DFT results

compound & symmetry & method & formation energy [eV/atom] \\
\hline
ZrPtGa & P6₃/mmc & DFT (r2SCAN) & -1.0 \\
YSc₃Ag₄ & P4/mmm & DFT (PBEsol) & -0.3 \\
Cr₂InB & P6₃/mmc & DFT (r2SCAN) & 0.2 \\
La₂C₂P₄ClF & Pm & r2SCAN+SOC & -1.0 \\